- rhombohedral CaMgTi2O6 (No. 146): DFT-LDA (remark: doubtful) hole effective mass mh* harmonically averaged over directions 1.914 mₑ
- orthorhombic MgZn2S2Te (No. 44): PBEsol+D3 hole effective mass mh* harmonically averaged over directions 0.571 mₑ
- Ca2Cd3ZnO6 (C2): vdW-DF2 (remark: doubtful) hole effective mass mh* harmonically averaged over directions 2.243 mₑ
- tetragonal Ag2ZnSiTe4 (No. 82): r²SCAN+rVV10 hole effective mass mh* harmonically averaged over directions 0.236 mₑ
- tetragonal InAsS4 (No. 82): DFT-LDA (remark: doubtful) hole effective mass mh* harmonically averaged over directions 0.450 mₑ
- Be2TeS (P2/m): mBJ (remark: doubtful) hole effective mass mh* harmonically averaged over directions 0.437 mₑ
- NaIn2GaF6 (Fm-3m): DFT-LDA hole effective mass mh* harmonically averaged over directions 1.672 mₑ, modulus of rigidity (Hill average) 17.34 GPa, polycrystalline Young's modulus (Hill) 47.50 GPa, C11 100.8 GPa, C12 40.78 GPa, C44 11.80 GPa
- orthorhombic ordered Cd0.6Hg0.4S0.4Te0.6 (No. 44): HLE17 hole effective mass mh* harmonically averaged over directions 0.473 mₑ
- triclinic SrB2SiS6 (No. 1): vdW-DF3-opt1 hole effective mass mh* harmonically averaged over directions 1.308 mₑ
- CaPdO3 (R-3): HSE (remark: doubtful) hole effective mass mh* harmonically averaged over directions 3.467 mₑ
- rhombohedral ordered Mg0.2Zn0.8S (No. 160): rev-vdW-DF2 hole effective mass mh* harmonically averaged over directions 0.442 mₑ
- trigonal LaPtBiO6 (No. 149): vdW-DF-cx (remark: doubtful) hole effective mass mh* harmonically averaged over directions 1.811 mₑ
- MgZnO2 (R3m), -1% biaxial strain in the (0001) plane: GLLB-SC (remark: doubtful) hole effective mass mh* harmonically averaged over directions 0.957 mₑ
- BaMgO2 (P4/nmm): GGA-PBEsol (remark: doubtful) hole effective mass mh* harmonically averaged over directions 1.476 mₑ
- tetragonal LiGaS2 (lithium thiogallate) (No. 115): PBEsol+D3(BJ) (remark: doubtful) hole effective mass mh* harmonically averaged over directions 0.625 mₑ
- orthorhombic Ba2MgSb2 (No. 36): AK13 hole effective mass mh* harmonically averaged over directions 0.520 mₑ
- monoclinic ordered Cu2ZnSiSe3.5S0.5 (No. 6): GGA-PBEsol hole effective mass mh* harmonically averaged over directions 0.302 mₑ, modulus of rigidity (Hill average) 31.06 GPa, polycrystalline Young's modulus (Hill) 81.85 GPa, highest zone-center phonon frequency of the computed cell 452.0 1/cm, energy of mixing ΔE_mix (reference states: Cu2ZnSiS4 and Cu2ZnSiSe4, both in space group Pmn21) 0.283 meV per atom, Hill-averaged Poisson ratio 0.318
- orthorhombic PbZnS2 (No. 31): optPBE-vdW hole effective mass mh* harmonically averaged over directions 0.899 mₑ
- Sr5CaO6 (C2/m): mBEEF hole effective mass mh* harmonically averaged over directions 0.963 mₑ
- monoclinic ordered Cd0.5Zn0.5S0.75Se0.25 (No. 6): AM05 hole effective mass mh* harmonically averaged over directions 0.343 mₑ
- trigonal ordered Ba0.5Sr0.5Al0.5Ga1.5O4 (No. 143): rMS-RPBEl (remark: doubtful) hole effective mass mh* harmonically averaged over directions 2.326 mₑ
- triclinic CsYIn2Br3Cl3 (No. 1): MS1 (remark: doubtful) hole effective mass mh* harmonically averaged over directions 1.895 mₑ
- MgHg4S5 (R3m): r²SCAN+rVV10 (remark: doubtful: the gap is so narrow that the bands may be inverted) hole effective mass mh* harmonically averaged over directions 0.097 mₑ
- monoclinic CaZrGeO5 (No. 15): r²SCAN (remark: doubtful) hole effective mass mh* harmonically averaged over directions 0.974 mₑ